DFT results

[DFT (r2SCAN)] tantalum nitride (Ta4N5) [I4/m, No. 87], point defect Rh_N, the lowest of the inequivalent sites: partial charge on rhodium from Bader analysis = -0.75 e, magnetic moment on the Rh atom = 0 Bohr magnetons, relaxation volume = 6.6 Å³, nearest Rh–N separation = 2.44 Å, nearest Rh–Ta separation = 2.52 Å
[DFT (r2SCAN)] Rh atom inserted into amorphous GeSe, charge +1, mean over cells (remark: a learned potential made the glass): QTAIM charge of Rh at the start of migration = -0.17 e, net spin moment at the initial site of the migration path = 0.0 Bohr magnetons, nearest-neighbour distance of Rh in the initial state of migration = 2.38 Å, network deformation energy of the glass in the initial configuration of the diffusion hop = 1.25 eV
[DFT (r2SCAN)] Rh atom inserted into amorphous Ge2As3Se5, charge -1, mean over cells' lowest sites (remark: a learned potential made the glass; the guest binds to a flaw of the glass in some cells): atoms-in-molecules (AIM) charge on Rh = 0.06 e, total magnetic moment = 0.0 Bohr magnetons
[r2SCAN on r2SCAN+rVV10 geometries] pristine Rh(111), surface Rh atom (bonded to 9 Rh, and to C of the adsorbate; 0.1 Å above the adsorbate-free surface's top heavy atom; one of 2 alike) beside reacted Cr(CO)6 (split into C4CrO4 (on Rh) and 2 × CO (on Rh)), coverage 1.01 per nm² (remark: other products may be lower): ground-state partial charge on Rh from Bader analysis = 0.07 e, Bader atomic charge q(Rh) in the core-hole final state, hole charge counted = -0.06 e, range (max − min) of Rh 3d5/2 shifts over like atoms in the initial-state approximation = 0.05 eV
[DFT (r2SCAN)] Ru2Al3 intermetallic [I4/mmm, No. 139], Rh diffusing by the vacancy mechanism, on Ru's site, paired with a vacancy of Ru: QTAIM (Bader) net atomic charge of Rh at the saddle point = -2.74 e, magnetic moment of Rh at the transition state = 0 Bohr magnetons, saddle-point relaxation volume = 3.4 Å³, minimum Rh-Al distance at the transition state = 2.51 Å, minimum Rh-Ru distance at the transition state = 3.02 Å
[DFT (r2SCAN)] Nb2N (niobium subnitride) [P-31m, No. 162], point defect Rh_N, the lowest of the inequivalent sites: partial charge on rhodium from Bader analysis = -1.59 e, magnetic moment on the Rh atom = 0 Bohr magnetons, relaxation volume = 15.6 Å³, nearest Rh–Nb separation = 2.31 Å